First-principles data

Formula	Space group	Case	Method	Remark	Result
BaAl2SiS6	#1	-	r2SCAN meta-GGA	-	root-mean-square displacement of silicon atoms along a at 298 K 0.091 angstrom; square root of the b-axis mean-square displacement of Si at 298 K 0.092 angstrom; r.m.s. amplitude of thermal vibration of Si along the c-axis at T = 298 K 0.098 angstrom; root-mean-square displacement of sulfur atoms along a at 298 K 0.109 angstrom; square root of the b-axis mean-square displacement of S at 298 K 0.105 angstrom; r.m.s. amplitude of thermal vibration of S along the c-axis at T = 298 K 0.106 angstrom
YZr2Fe9	#166	-	r2SCAN with spin–orbit coupling	-	orbital moment μL of Y for spins parallel to the c axis -0.007 μB; orbital moment μL of Zr for spins parallel to the c axis -0.023 μB; orbital moment per Y atom (M ∥ a) -0.006 μB; orbital moment per Zr atom (M ∥ a) -0.020 μB
Fr2YbAgF6	#225	-	r2SCAN meta-GGA	-	spontaneous magnetization 0.059 T
CsHgBeF6	#5	-	r2SCAN meta-GGA	-	magnitude of the Hg quadrupole coupling constant 95.9 MHz; highest NQR transition frequency for Hg 48.8 MHz
Li8Nb2O9	#2	oxygen vacancy (V_O), Wyckoff position 2i (0.42, 0.36, 0.06)	r2SCAN with HSE06 band edges	further charges may be stable	trap depth Ec − Et (+2/+1) 1.08 eV; trap depth Ec − Et (+1/0) 0.54 eV
Ba3ScZr2O9	#164	-	r2SCAN meta-GGA	-	Curie point Tc 69 K; spin-wave stiffness 524 meV Å²; Aex 0.93 pJ/m
tetragonal NbAs (001) on cubic Nb (110)	-	-	r2SCAN+rVV10	the work of separation and contact potential missed their lab checks	ideal work of separation 3.36 J/m2; work function difference (NbAs minus Nb) -0.25 eV
OsSi4As4	#1	-	r2SCAN meta-GGA	-	electric field gradient (EFG) Vzz at osmium nuclei -4.10 ×10²¹ V/m²; EFG asymmetry (Os) 0.75; magnitude of the Os quadrupole coupling constant 85.4 MHz; highest NQR transition frequency for Os 46.5 MHz
Ba7Ir(BO3)6	#148	-	r2SCAN meta-GGA	-	electric field gradient (EFG) Vzz at iridium nuclei -32.6 ×10²¹ V/m²; EFG asymmetry (Ir) 0.59; magnitude of the Ir quadrupole coupling constant 644 MHz; highest NQR transition frequency for Ir 340 MHz; electric field gradient (EFG) Vzz at boron nuclei 2.63 ×10²¹ V/m²; EFG asymmetry (B) 0.30
Ba3Au2In7	R-3m	-	r2SCAN meta-GGA	-	electric field gradient (EFG) Vzz at gold nuclei -11.5 ×10²¹ V/m²; EFG asymmetry (Au) 0.00; magnitude of the Au quadrupole coupling constant 152 MHz; highest NQR transition frequency for Au 76.2 MHz
Mg4AgAu	#12	recoil-free γ-ray resonance absorption by gold-197	r2SCAN meta-GGA	-	Au Mössbauer ΔEQ -0.70 mm/s; electric field gradient (EFG) Vzz at gold nuclei -5.84 ×10²¹ V/m²; EFG asymmetry (Au) 0.90
ZnMoO4	C2/c	holes	HSE06 with spin–orbit coupling	-	Seebeck coefficient at 900 K and a carrier concentration of 1e+18 cm⁻³ 838 μV/K; Seebeck coefficient at 900 K and a carrier concentration of 1e+19 cm⁻³ 640 μV/K; Seebeck coefficient at 900 K and a carrier concentration of 1e+20 cm⁻³ 442 μV/K; Seebeck coefficient at 900 K and a carrier concentration of 1e+21 cm⁻³ 250 μV/K
Zr4InN	P2/m	-	r2SCAN meta-GGA	-	spectral width of the indefinite-permittivity range 0.00 eV
SrPtP	P-6m2	-	r2SCAN meta-GGA	-	luminous transmittance of a 10 nm thick film 45 %
Y3Au2Al9	#71	-	r2SCAN meta-GGA	-	electric field gradient (EFG) Vzz at gold nuclei 3.80 ×10²¹ V/m²; EFG asymmetry (Au) 0.77; magnitude of the Au quadrupole coupling constant 50.3 MHz; highest NQR transition frequency for Au 27.5 MHz
K2TlWBr8	P-1	-	r2SCAN+U+rVV10 shifted to the HSE06 gap	-	optical absorption edge at 10 μm⁻¹ (direct transitions only) 2.00 eV
VFe2Ir	#123	-	r2SCAN meta-GGA	-	EFG asymmetry (Fe) 0.74
Ag2SnTe2Se	#36	-	GW (G0W0@HSE06)	-	computed bandgap energy 0.77 eV
CrCo3	#139	-	r2SCAN meta-GGA	-	Curie–Weiss temperature -71 K; spin-wave stiffness 2550 meV Å²; Aex 29 pJ/m
Sr2MnPt7P3	I-4m2	-	r2SCAN with spin–orbit coupling	-	MCA constant -1.34 MJ/m³; MCA energy -1.9 meV per magnetic atom
YMnIrGe2	#119	-	r2SCAN with spin–orbit coupling	-	MCA energy 0.98 meV per magnetic atom
K2Te3	#62	-	r2SCAN+rVV10 shifted to the HSE06 gap	-	optical absorption coefficient for vertical transitions at a wavelength of 589 nm 23 per μm
LaZn	#63	-	r2SCAN meta-GGA	-	electric field gradient (EFG) Vzz at lanthanum nuclei 7.36 ×10²¹ V/m²; EFG asymmetry (La) 0.16; magnitude of the La quadrupole coupling constant 36.6 MHz; highest NQR transition frequency for La 7.83 MHz
MoOF3	Cm	-	r2SCAN+U+rVV10	-	root-mean-square displacement of fluorine atoms along a at 298 K 0.116 angstrom; square root of the b-axis mean-square displacement of F at 298 K 0.113 angstrom; r.m.s. amplitude of thermal vibration of F along the c-axis at T = 298 K 0.120 angstrom
non-crystalline In–Te–S (13 at.% In, 21 at.% Te and 66 at.% S)	-	-	r2SCAN meta-GGA	-	static relative permittivity 14.137
Ag3PTe4	#31	hole-type charge carriers	r2SCAN with spin–orbit coupling	The undoped crystal's own electrons and holes change the coefficient by 10 μV/K or more up to 10¹⁸ per cm³ at 300 K, up to 10¹⁹ at 600 K and up to 10²⁰ at 900 K, and the second set's often at heavier doping and lower temperature too. Those values hang on the gap, and on giving electrons and holes the same relaxation time. r2SCAN usually makes a gap too narrow. HSE06 gives these bands a gap of 0.52 eV	Seebeck coefficient at 900 K and a carrier concentration of 1e+18 cm⁻³ 9 μV/K
MnNi4Ge	#12	-	r2SCAN with spin–orbit coupling	-	MCA constant 0.31 MJ/m³; MCA energy 0.13 meV per magnetic atom
Y7AlS5	#63	-	r2SCAN meta-GGA	-	number of electrons per f.u. not assigned to any atom 0.16
Fm-3m ThP(100) on P63mc MoN(10-10)	-	-	r2SCAN+rVV10	the work of separation and contact potential missed their lab checks	work function difference (ThP minus MoN) -1.96 eV
SrMg9Au2	#141	-	r2SCAN meta-GGA	-	magnitude of the Au quadrupole coupling constant 119 MHz; highest NQR transition frequency for Au 63.1 MHz
Mg5PtZn4	#123	-	r2SCAN meta-GGA	-	electric field gradient (EFG) Vzz at platinum nuclei -1.90 ×10²¹ V/m²; EFG asymmetry (Pt) 0.00
ScInS3	#11	-	r2SCAN with spin–orbit coupling	-	electrical conductivity per relaxation time σ/τ of the undoped material in its most conductive direction at 900 K 2.6e-05 ×10¹⁸ per Ω m s; σ/τ (no doping, second principal direction, T = 900 K) 2.5e-05 ×10¹⁸ per Ω m s; undoped electrical conductivity normalised by relaxation time τ (third principal axis, 900 K) 2.4e-05 ×10¹⁸ per Ω m s